Simulation summary

r²SCAN-D4//ωB97X-D3(BJ) gives the gas-phase dissociation BMe(OH)2 → BMe(OH) + OH (remark: not checked against measurements) a BDE at 0 K of 6.06 eV.